Calculated properties

We ran rev-vdW-DF2 on the surface reaction CHC(C)C(CH<sub>3</sub>)CO_ads → CCC(CH<sub>3</sub>)CO_ads + CH_ads over Ru(10-15) (remark: this method missed its lab check) and found that its transition-state energy relative to the adsorbed reactant is 1.23 eV.
When zinc blende GaN with Dy on 25% of the cation sites (stress-free, one quasi-random Ga36Dy12N48 cell) is calculated with LDA (remark: not checked against measurements), the unit-cell dimension a is 4.634 Å.
We ran r2SCAN + T-matrix and Boltzmann transport on a vacant B lattice site in cubic BAs [F-43m] (-3 charge state, excluding phonon scattering by free carriers) (remark: this method missed its lab check on dopants that give free carriers; a lower structure may have been missed; this charge state may not be the stable one) and found that its κ<sub>lat</sub>(300 K) at a defect concentration of 1×10¹⁷ cm⁻³ is 1400 W/m·K, its lattice thermal conductivity at room temperature for a defect concentration of 1 × 10¹⁸ cm⁻³ is 1080 W/m·K, its k<sub>L</sub> (300 K, defect conc. 1e19 cm⁻³) is 399 W/m·K, its κ<sub>ph</sub> (T = 300 K, N<sub>def</sub> = 1 × 10²⁰ cm⁻³) is 113 W/m·K and its 300 K lattice thermal conductivity at a defect density of 1E21 cm-3 is 41.0 W/m·K.
We ran ωB97M-V//ωB97X-D3(BJ) on the gas-phase dissociation Ru(EtCp)(CO)2⁺ (rearranged) → Ru(EtCp)(CO) + CO⁺ (remark: not checked against measurements) and found that its ΔE<sub>diss</sub>(0 K) is 9.79 eV.
When reacted RuO4 (split into O3Ru (on Si and Ti) and O (on Si and Ti)) on bare C54-TiSi2(001) (coverage 0.64 per nm²) is calculated with r2SCAN on r2SCAN+rVV10 geometries (remark: the thin slab distorts; the surface is metastable, as it has a lower form; other products may be lower), the work function with the adsorbate present is 4.39 eV.
We ran r2SCAN on HSE06 geometries on Ge on Hf's site in HfSiO4 [I41/amd] (charge -1, spin 1/2, about C2v symmetry, nucleus: Hf with 8 O at 2.10 to 2.26 Å, 6.59 Å from the atom with the most spin, mean of 4 alike) (remark: this charge is never the stable one) and found that its Voronoi atomic spin population ρ is 0.001 electrons.
We ran r2SCAN ΔSCF on a Ga atom (with a share of the trapped electrons; neighbours O at 1.85, 1.85 and 1.86 Å; nearest metal In at 2.67 Å; 1.6 Å from the defect) at an O vacancy (charge 0; the missing O was bonded to 2 In, 1 Ga and 1 Zn; nearest metals In at 1.4 Å, Ga at 1.6 Å, In at 2.5 Å, Zn at 2.6 Å and Ga at 3.7 Å) in amorphous In-Ga-Zn oxide (In:Ga:Zn = 1:3:2) (remark: not checked against measurements; a learned potential made the glass) and found that its gallium 2p core-level binding energy minus its mean value in the film without defects is -0.50 eV.
We ran PBEsol on polar o-Hf<sub>0.5</sub>Zr<sub>0.5</sub>O<sub>2</sub> with 3.12% of the cations replaced by Ge (zero external stress, random alloy modelled by one Zr<sub>16</sub>Hf<sub>15</sub>GeO<sub>64</sub> SQS) (remark: not checked against measurements) and found that its unit-cell dimension a is 5.252 Å, its unit-cell edge b is 5.025 Å and its c lattice parameter is 5.051 Å.